LiRhS2 (P-3m1), ion: Li, by: vacancy, directions: 1 by a learned potential (on structures that it relaxed and DFT didn't) -> diffusion barrier of lithium vacancies along the easiest route, computed with a machine-learning force field (MLFF) 0.53 eV